First-principles data

With rigid-ion Morse (force field), we obtain for cubic perovskite BaO<sub>3</sub>Ti (under uniaxial strain of +1% in the [110] direction) a ΔE vs. the undeformed cell of 0.903 meV per atom and a uniaxial stress (tension positive) of 2.241 GPa.